Computed values

formula, system, functional, remark, result
amorphous oxide with a metal composition of In:Ga:Zn = 4:1:1, "In atom (bonded to 5 O at 2.10 to 2.18 Å), defect-free, quenched sample 5", HSE06 on r²SCAN geometries, "such values missed their lab check, which had only other elements; a learned potential made the glass", ¹¹⁵In NMR quadrupolar coupling parameter C_Q -173 MHz
amorphous oxide with a metal composition of In:Ga:Zn = 2:1:1, "In atom (bonded to 5 O; 1.89 Å from the defect) at an O vacancy (charge +2; the missing O was bonded to 1 In, 2 Ga and 1 Zn; nearest metals In at 1.9 Å, Ga at 2.2 Å, Zn at 2.2 Å, Ga at 2.3 Å and Zn at 2.9 Å)", r2SCAN, "such values missed their lab check, which had only other elements; a learned potential made the glass", ¹¹⁵In NMR quadrupolar coupling parameter C_Q 252 MHz; quadrupole asymmetry parameter η 0.20
a-InGaO (In:Ga = 2:1), "In atom (bonded to 6 O; 2.54 Å from the defect) at interstitial H (charge -1; as a hydroxyl; nearest metals In at 2.4 Å, In at 2.5 Å, In at 2.5 Å, In at 2.9 Å and Ga at 3.2 Å)", LAK on r²SCAN geometries, "such values missed their lab check, which had only other elements; a learned potential made the glass; it may ionize in a larger cell; metals trap two of the electrons, and in HSE06 such forms are almost never as stable as charge +1; includes a lasting rearrangement of the glass", ¹¹⁵In NMR quadrupolar coupling parameter C_Q -194 MHz
amorphous oxide with a metal composition of In:Ga:Zn = 3:1:1, "In atom (bonded to 6 O; 3.68 Å from the defect) at an O vacancy (charge +2; the missing O was bonded to 2 In and 1 Ga; nearest metals Ga at 2.1 Å, In at 2.2 Å, In at 2.3 Å, In at 3.2 Å and Zn at 3.3 Å)", r2SCAN, "such values missed their lab check, which had only other elements; a learned potential made the glass; includes a lasting rearrangement of the glass", ¹¹⁵In NMR quadrupolar coupling parameter C_Q -260 MHz; quadrupole asymmetry parameter η 0.80
a-InGaO (In:Ga = 3:1), "In atom (with a share of the trapped electrons; neighbours O at 2.12, 2.18, 2.19, 2.22 and 2.29 Å; nearest metal In at 3.07 Å; 2.4 Å from the defect) at an O vacancy (charge 0; the missing O was bonded to 4 In; nearest metals In at 1.7 Å, In at 2.2 Å, In at 2.4 Å, In at 2.8 Å and In at 3.3 Å)", r2SCAN, "such values missed their lab check, which had only other elements; a learned potential made the glass; it may ionize in a larger cell", ¹¹⁵In NMR quadrupolar coupling parameter C_Q 95 MHz; quadrupole asymmetry parameter η 0.53
amorphous In-Zn oxide (In:Zn = 1:1), "In atom (bonded to 5 O; to 6 O without the defect; 2.66 Å from the defect) at an O vacancy (charge +2; the missing O was bonded to 3 In and 1 Zn; nearest metals Zn at 1.8 Å, In at 2.5 Å, In at 2.7 Å, In at 2.7 Å and Zn at 3.0 Å)", HSE06 on r²SCAN geometries, "such values missed their lab check, which had only other elements; a learned potential made the glass; includes a lasting rearrangement of the glass", ¹¹⁵In NMR quadrupolar coupling parameter C_Q -334 MHz
amorphous In-Ga-Zn oxide (In:Ga:Zn = 5:1:6), "In atom (bonded to 5 O; to 6 O without the defect; 2.49 Å from the defect) at an O vacancy with one H 2.5 Å away (charge -1; as H on metal; the missing O was bonded to 2 In and 2 Zn; the metals nearest to the vacant site are In at 1.6 Å, In at 1.9 Å, In at 2.5 Å, Zn at 2.5 Å and Zn at 2.8 Å)", HSE06 on r²SCAN geometries, "such values missed their lab check, which had only other elements; a learned potential made the glass; it may ionize in a larger cell; metals trap two of the electrons, and in HSE06 such forms are almost never as stable as charge +1; includes a lasting rearrangement of the glass; the sign means little, as η is near 1", ¹¹⁵In NMR quadrupolar coupling parameter C_Q 140 MHz
amorphous oxide with a metal composition of In:Ga:Zn = 3:2:1, "In atom (bonded to 6 O; 3.81 Å from the defect) at an O vacancy holding two H (charge 0; as two H on metals; the missing O was bonded to 2 In, 1 Ga and 1 Zn; nearest metals Zn at 1.7 Å, Ga at 2.0 Å, In at 2.8 Å, In at 2.8 Å and In at 3.2 Å)", r2SCAN, "such values missed their lab check, which had only other elements; a learned potential made the glass; includes a lasting rearrangement of the glass", ¹¹⁵In NMR quadrupolar coupling parameter C_Q 254 MHz; quadrupole asymmetry parameter η 0.45